Computed values

Formula  Symmetry  Theory  Theoretical density [g cm⁻³]  Signed distance to the hull of all other phases (positive above) [meV atom⁻¹]  Cohesive energy of the solid [eV/atom]  Electronic density of states at the Fermi level N(E$_F$) [per eV per atom]
LuRe$_2$Si$_2$  I4/mmm  DFT-r2SCAN  12.07  111  6.21  0.71